DFT results

Crystal, Case, Theory, Remark, Mean energy of the second-lowest minority-spin Mo d level in the conduction band (above the valence band edge) [eV], Bottom of the second-lowest minority-spin Mo d level in the conduction band (above the valence band edge) [eV], Top of the second-lowest minority-spin Mo d level in the conduction band (above the valence band edge) [eV], Filling of the second-lowest minority-spin Mo d level in the conduction band [%], Share on Mo of the second-lowest minority-spin Mo d level in the conduction band [%]
rutile GeO₂ (P42/mnm) with a 4.17% Mo fraction on the Ge sublattice (1.5×10²¹ cm⁻³), "periodically doped with neutral impurities, r2SCAN cell parameters from before doping, excluding SOC", TASK on r²SCAN geometries, not checked against measurements, 4.74, 4.68, 4.81, 0.0, 73